Calculated properties

## CaYMgAg [P4mm]
r²SCAN results
mean net atomic charge of Ca from Bader analysis: 1.27 e
mean net atomic charge of Y from Bader analysis: 1.31 e
mean net atomic charge of Mg from Bader analysis: -0.77 e
mean net atomic charge of Ag from Bader analysis: -1.81 e

## monoclinic CaY₂IrO₆ [P2₁/c]
r²SCAN results
mean net atomic charge of Ca from Bader analysis: 1.53 e
mean net atomic charge of Y from Bader analysis: 2.23 e
mean net atomic charge of Ir from Bader analysis: 1.73 e
mean net atomic charge of O from Bader analysis: -1.29 e

## alpha-Dy₂S₃
r²SCAN results
mean net atomic charge of Dy from Bader analysis: 1.96 e
mean net atomic charge of S from Bader analysis: -1.31 e

## Y4MgZnAl2 [R-3m]
r²SCAN results
mean net atomic charge of Y from Bader analysis: 1.33 e
mean net atomic charge of Mg from Bader analysis: 0.82 e
mean net atomic charge of Zn from Bader analysis: -1.37 e
mean net atomic charge of Al from Bader analysis: -2.38 e

## V2Pt9Ga [P4/mmm]
r²SCAN results
mean net atomic charge of V from Bader analysis: 1.44 e
mean net atomic charge of Pt from Bader analysis: -0.42 e
mean net atomic charge of Ga from Bader analysis: 0.95 e

## monoclinic Ba₆Pd₂TlBr₃ [C2/m]
r2SCAN+rVV10 results
mean net atomic charge of Ba from Bader analysis: 1.24 e
mean net atomic charge of Pd from Bader analysis: -1.57 e
mean net atomic charge of Tl from Bader analysis: -1.66 e
mean net atomic charge of Br from Bader analysis: -0.89 e

## tetragonal Cs₂CaEuSb₂ [P-4m2]
r2SCAN+rVV10 results
mean net atomic charge of Cs from Bader analysis: 0.69 e
mean net atomic charge of Ca from Bader analysis: 1.38 e
mean net atomic charge of Eu from Bader analysis: 1.21 e
mean net atomic charge of Sb from Bader analysis: -1.98 e

## RuCu3Zn4 [P4/mmm]
r²SCAN results
mean net atomic charge of Ru from Bader analysis: -0.50 e
mean net atomic charge of Cu from Bader analysis: -0.12 e
mean net atomic charge of Zn from Bader analysis: 0.21 e